First-principles data

Compound	Symmetry	Case	Functional	Remark	Result
SrAl2P2	P63/mmc	Si substituting for Al, 1 in 12	PBEsol	-	energy of substitution 1.0 eV
LaFeCoB2	I-4m2	-	r2SCAN	-	lattice constant a 3.655 Å; cell parameter along the c axis 10.03 Å; crystallographic density D_x 6.824 g/cm³; average nearest-neighbor distance ⟨d_NN⟩ 2.198 Å; average distance d_avg from Co to the 4 nearest atoms 1.972 Å
Ag5Se4	I4/m	Au at the Ag position (Au_Ag) (6-fold site), 1-in-15 replacement	HSE06	doubtful: it includes the strain energy of another functional's geometry	energy of substitution 0.2 eV
Ge2BiGaTe5	R3m	-	r2SCAN+rVV10	-	lattice constant a 4.171 Å; cell parameter along the c axis 52.32 Å
ordered In0.875Al0.125P0.5As0.5	Pm	Si at the As position (Si_As) (site 3 of 4), with 12.5% silicon	SOGGA11	-	theoretical highest occupied to lowest unoccupied eigenvalue gap 0.000 eV
(010)-oriented Hf3Co2Ge4 surface	C2/m	7.9 Å thin film	HSEsol	-	density of states within about 0.2 eV of the Fermi energy 0.288 states/eV per atom; spin polarisation near the Fermi level -3.58 %; maximum spin magnetic moment on a single atom 1.754 Bohr magnetons
Al8TaTi3	Amm2	-	SCAN	-	density of states within about 0.4 eV of the Fermi energy 0.408 states/eV per atom
Ca2TaNb3Ru6	I4mm	-	PBEsol	-	density of states within about 0.4 eV of the Fermi energy 0.609 states/eV per atom; G_VRH 76.40 GPa; E_VRH 196.2 GPa; highest Γ-point phonon frequency of the simulation cell 264.4 cm-1; mixing enthalpy with respect to P4/mmm CaNb2Ru3 and P4/mmm CaTa2Ru3 0.280 meV per atom; Hill-averaged Poisson ratio 0.284
(010)-oriented CrW3B4 surface	Imm2	7.7 Å thin film	LDA	-	work function Φ 4.7 eV
Al6Ge5	R-3c	Sn at the Ge position (Sn_Ge) (6-fold site), 1-in-20 replacement	PBEsol+D3(BJ)	doubtful: it includes the strain energy of another functional's geometry	energy of substitution 0.4 eV
Pd6MnSc	P4/mmm	Ti at the Mn position (Ti_Mn), 1-in-4 replacement	SOGGA	doubtful: it includes the strain energy of another functional's geometry	energy of substitution -2.2 eV
ordered Sr0.5Ca0.5Te2	P4/nbm	neutral Sr vacancy (V_Sr), 24-atom host supercell, chemical potentials taken from the elemental phases	PBEsol	-	ΔE_f 4.1 eV
La2H4BrCl	P2/m	-	r2SCAN+D3(BJ)	-	hole eff. mass (directional harmonic avg.) 0.533 m0; mixing enthalpy with respect to R-3m LaH2Br and R-3m LaH2Cl 0.468 meV per atom
(001)-oriented WBaO4 surface	P2_1/m	21.8 Å thin film	r2SCAN	-	surface energy γ 0.4 J/m²
(110)-oriented RuWTi2 surface	P4/mmm	8.7 Å thin film	PBEsol	-	density of states within about 0.2 eV of the Fermi energy 1.238 states/eV per atom
GaCuBr4	I-4	-	r2SCAN	-	formation energy per atom -0.9 eV per atom